Simulation summary

Task: estimate the HSE06 result for Zr on Hf's site next to interstitial Cu in monoclinic HfO2 (P21/c) (charge +2, spin 1/2, about C1 symmetry, nucleus: Hf with 7 O at 2.04 to 2.23 Å and 1 Cu at 2.55 Å, 2.55 Å from the atom with the most spin, the higher in isotropic coupling's size of 2 such) (remark: hardly checked against measurements for such a metal; the isotropic part lacks core polarization).
Answer: ¹⁷⁷Hf HFC principal value Aii (lowest in magnitude) -5.01 MHz, ¹⁷⁷Hf HFC principal value Aii (second largest in magnitude) -5.37 MHz and largest-magnitude principal value of the ¹⁷⁷Hf hyperfine tensor -6.14 MHz

Q: What does r²SCAN-D4/SMD//B3LYP-D4 give for the aqueous oxidation of the Si-H bond of Si(SiH3)3-H (a cluster model of silicon) by H2O2 (4 further explicit waters, etchant at 1 mol/L, an alternative to the lowest path found, one-step oxidation) (remark: this method missed its lab check)?
A: The largest free energy barrier at 25 °C measured from the reactants or any preceding minimum is 101.5 kJ/mol.

Q: What does GGA-PBEsol give for polar o-HfO₂ with 6.25% of the cations replaced by Lu and 1.56% of the O sites left vacant as compensation ((111)-oriented film at +2% biaxial strain, single Hf₃₀Lu₂O₆₃ special quasirandom structure) (remark: not checked against measurements)?
A: The orientationally averaged static dielectric constant, clamped cell is 25.2, the static dielectric constant normal to the film at fixed strain is 23.3, the direction-averaged optical permittivity is 5.06, the static dielectric constant for E ∥ a (long axis), clamped cell is 21.2, the static dielectric tensor component ε22 at constant strain is 27.1 and the εc at fixed strain (static, polar axis) is 27.3.

Q: What does r²SCAN give for an In atom (bonded to 5 O; 2.60 Å from the defect) at interstitial H (charge +1; as a hydroxyl; nearest metals Zn at 2.3 Å, Zn at 2.4 Å, In at 2.6 Å, In at 2.8 Å and In at 2.9 Å) in amorphous In-Zn mixed oxide with a molar In-to-Zn ratio of 1:3 (remark: not checked against measurements; a learned potential made the glass; without the cell's charged background, about 0.2 eV higher per unit of positive charge; with the core hole its sign may differ)?
A: The initial-state In 1s core-level shift (CLS) from the mean In binding energy in the defect-free film is 0.32 eV and the In 1s binding energy shift in the initial-state approximation, relative to the same atom without the defect is 0.26 eV.

Task: estimate the DD-r²SCAN result for Ca on Al's site next to La on Al's site in α-Al2O3 (R-3c) (in its lowest form at each charge) (remark: not checked against measurements).
Answer: acceptor ionization energy (-/0) 2.52 eV, pressure derivative of the (0/-1) level position above the valence-band maximum 6 meV/GPa and pressure coefficient of the (0/-1) transition level relative to the conduction band, as depth below the CBM 44 meV/GPa

Q: What does HSE06 give for a molybdenum interstitial (Moᵢ) in GaAs (total magnetic moment 1 μB for q = +1 and 0 μB for q = 0) (remark: such barriers missed their lab check, and real ones can be far lower)?
A: The Eb,n (classical, CC diagram, q = +1 before capture) is 0.27 eV, the Marcus barrier for electron capture in charge state +1 is 0.16 eV and the Eb (Marcus), hole capture, q = 0 is 0.74 eV.

Q: What does ωB97M-V//ωB97X-D3(BJ) give for an intermediate of the gas-phase protolysis Pt(MeCp)(CH3)2I + HI → Pt(MeCp)(CH3)I2 + CH4 (singlet spin state, no reacting bonds other than Pt–C (old) and H–C (new)) (remark: not checked against measurements)?
A: The H − H(separated reactants) at 298 K is 86.1 kJ/mol.

Q: What does RPBE//rev-vdW-DF2 give for cyclic CH₂CH₂CH₂CH₂CH₂ adsorbed on Al-terminated Ni₂Al₃(10-11) (remark: the same calculation in rev-vdW-DF2 missed its lab check)?
A: The adsorption energy E_ads (negative = bound) is 0.16 eV and the reaction energy of formation from gaseous CH₄ and gaseous H₂ is 4.27 eV.

Q: What does GGA-PBEsol give for magnesium and tin co-doped GaN, hexagonal BN-like polymorph with planarity enforced, 4.17% and 4.17% of cation sites respectively (relaxed lattice parameters and positions (zero stress), one Ga₄₄Mg₂Sn₂N₄₈ SQS, no configurational averaging) (remark: not checked against measurements)?
A: The a is 3.332 Å and the lattice constant c is 4.718 Å.

Q: What does PBEsol on rescaled r²SCAN geometries give for a substrate-free layer, 0.73 nm thick, parallel to the (001) plane of HfSi₂ (No. 63) (4-atomic-layer-thick film)?
A: The electronic density of states at the Fermi energy, N(EF) is 0.357 states/(eV atom).

Task: estimate the GGA-PBEsol result for 16-formula-unit rock-salt MgO supercell with 2 Al_Mg and 2 Li_Mg (stress-free P4/mmm structure, most stable ordering found, pseudocubic frame with a ≤ b ≤ c) (remark: the same calculation in r2SCAN+rVV10 missed its lab check).
Answer: polar soft-mode frequency ωSM along a 186 cm⁻¹, frequency of the soft mode polarized along b 211 cm⁻¹, soft phonon frequency for polarization along c 211 cm⁻¹, proportion of the ionic dielectric response along a arising from the soft phonon 0.60, soft-mode dielectric strength normalised to the sum over all polar phonons (E ∥ b) 0.31 and soft-mode fraction of the ionic dielectric constant along c 0.31

Q: What does r²SCAN+rVV10 give for the reaction N-GaMe2* + N → N-GaMe(CH2)* + NH (hydrogen abstraction by a radical; following N-H* + GaMe3 → N-GaMe2* + CH4; the grafted Ga is bonded to one N and one NH2 of the surface) on GaN (10-10) facet with one Ga–NH₂ bond per top Ga and one N–H bond per top N (simulation cell of area 0.99 nm²)?
A: The highest occupied level of the slab relative to the vacuum level after the reaction and removal of any gaseous product is -5.17 eV, the E_LUMO of the reacted slab vs. vacuum (any gas-phase product removed) is -2.67 eV and the change in outward dipole moment per cell from the pre-reaction to the post-reaction surface (any gaseous product removed) is 0.00 e Å.

Task: estimate the ωB97M-V//r²SCAN+rVV10 result for the reaction AlI* + F* + HI(g) → AlI2* + HF(g) at a top Al atom (originally bonded to 6 F) on sixfold-coordinated site on the α-AlF₃ (01-12) surface (cell area 1.92 nm²) (remark: not checked against measurements; a state may be metastable).
Answer: ΔE_uptake of the ligand 1.04 eV

Q: What does RPBE give for phosphorus diffusion along the CSL heterointerface of Mo(110) and Ti-terminated TiN(111) (14:13 heterointerface supercell, azimuthal angle 0.8°, misfit strain of 0.2% and -2.7% accommodated in TiN) (remark: the same calculation in r2SCAN missed its lab check; an idealized interface)?
A: The activation enthalpy of diffusion in the [-111] direction, including any defect formation enthalpy is 3.23 eV, the activation enthalpy of diffusion in the [1-12] direction, including any defect formation enthalpy is 3.23 eV, the activation energy difference relative to bulk diffusion, along the easiest direction is -0.39 eV and the segregation-corrected activation energy difference, Qgb + E_seg − Q_bulk (easiest direction) is -1.20 eV.

Q: What does PBEsol on HSE06 geometries give for the strontium-titanium pair (Sr_Hf–Ti_Hf) in ordered Hf₀.₅Zr₀.₅O₂ (No. 7) (polar orthorhombic polymorph, (001) planes occupied alternately by hafnium and zirconium, defect with net charge -1, electron spin 1/2 and symmetry close to C1) (remark: this charge is never the stable one)?
A: The sum of Hf atomic spin populations is -0.01 electrons, the sum of O atomic spin populations is 0.99 electrons, the sum of Sr atomic spin populations is 0.02 electrons, the sum of Ti atomic spin populations is 0.00 electrons and the sum of Zr atomic spin populations is 0.00 electrons.

Task: estimate the rev-vdW-DF2 result for F/1T-HfSe₂ monolayer (single adatom) (remark: not checked against measurements).
Answer: E_ads (vs. isolated atom, negative = bound) -3.459 eV

Q: What does rev-vdW-DF2 give for inward N diffusion at stepped Ir(211) (9.6 at./nm² of adsorbed N (7 per simulation cell), surface-to-subsurface migration of the weakest-bound atom between its most stable sites, final depth up to 2.15 Å, others as surface spectators) (remark: not checked against measurements; metastable, as a structure with two adatoms bonded lies lower)?
A: The overall classical barrier height (ZPE excluded) is 1.57 eV, the zero-point energy correction to the barrier is -0.02 eV and the rate prefactor ν at 300 °C is 7.2e+12 s⁻¹.

Task: estimate the rev-vdW-DF2 result for the reaction RuCp2* → Ru(Cp)* + (Cp)* on Ru(10-11) (remark: this method missed its lab check; the saddle is mainly another motion than the bond's breaking).
Answer: transition-state energy relative to the gas-phase reactant -0.08 eV

Task: estimate the r²SCAN+rVV10 result for polar o-Hf₀.₅Zr₀.₅O₂ with 12.5% of the cations replaced by Sc and 3.12% of the O sites left vacant as compensation (coherent with the (111) plane of the polar phase at 0% biaxial strain, in its own most stable orientation, one SQS supercell (Hf₁₄Zr₁₄Sc₄O₆₂)).
Answer: mean Sc charge state from Bader partitioning, positive for electron loss 2.12 e, mean Hf charge state from Bader partitioning, positive for electron loss 2.73 e, mean Zr charge state from Bader partitioning, positive for electron loss 2.68 e and mean O charge state from Bader partitioning, positive for electron loss -1.36 e

Task: estimate the r²SCAN on HSE06 geometries result for the zirconium-oxygen pair (Zr_La–Oᵢ) in A-La₂O₃ (charge +2, spin 1/2, about C1 symmetry, nucleus: Zr with 6 O at 2.05 to 2.33 Å, part of the defect, 2.33 Å from the atom with the most spin).
Answer: ⁹¹Zr nuclear quadrupole coupling constant (NQCC) -54.6 MHz and atomic spin population (Voronoi partitioning) -0.010 electrons

Task: estimate the r²SCAN+rVV10 result for the band of the Si-H stretch of SiH bonded to three Mo (2 modes per cell) at the reacting site after the step Si2H6 → SiH3* + SiH3* on clean Mo(110) (simulation cell of 1.1 nm²) (remark: the product may have lower forms).
Answer: average length of the stretching bonds 1.485 Å and bond-projected interatomic force constant in Cartesian coordinates 16.7 eV/Å²

Q: What does r²SCAN give for the strontium-hydrogen pair (Sr_La–Hᵢ) in rhombohedral perovskite LaAlO₃ (ground-state configuration in each charge state) (remark: rough, as the host's stress is far from linear; depends on the cell's size; not checked against measurements)?
A: The Ω_rel at q = 0 is 3.0 Å^3, the formation energy sensitivity to equibiaxial tensile strain in the (001) plane for the defect with charge 0, ∂E_form/∂ε is 59 meV/%, the dE_f/dε for uniaxial stress ∥ [100] (ε > 0 in tension, q = 0, min. over orientations) is 0 meV/% and the maximum ∂E_form/∂ε over orientations, uniaxial tension along [100] with lateral relaxation, charge state 0 is 27 meV/%.

Q: What does r²SCAN give for an ordered alloy formed by replacing 1 out of every 32 Ge atoms with Si in Ge (No. 227) (I-43m Ge₃₁Si cell, zero net charge, [111] tensile loading, transverse and shear stresses relaxed)?
A: The [1-10] lateral strain at a longitudinal tensile strain of 1% is -0.1 %, the [1-10] lateral strain at a longitudinal tensile strain of 2.5% is -0.4 %, the [1-10] lateral strain at a longitudinal tensile strain of 5% is -0.6 %, the [1-10] lateral strain at a longitudinal tensile strain of 7.5% is -0.8 %, the [1-10] lateral strain at a longitudinal tensile strain of 10% is -1.0 % and the [1-10] lateral strain at a longitudinal tensile strain of 12.5% is -1.1 %.

Q: What does binary-encounter-Bethe (BEB) theory on G0W0 levels//ωB97X-D3(BJ) give for gaseous Mo(MeCp)(NO) (name: (methylcyclopentadienyl)(nitrosyl)molybdenum) (remark: not checked against measurements; a ground state's spin is unsure)?
A: The total electron-impact ionization cross section at 50 eV is 24.0 Å², the total electron-impact ionization cross section at 70 eV is 25.2 Å², the total electron-impact ionization cross section at 100 eV is 24.5 Å², the total electron-impact ionization cross section at 200 eV is 19.4 Å², the total electron-impact ionization cross section at 500 eV is 11.5 Å² and the total electron-impact ionization cross section at 1000 eV is 6.95 Å².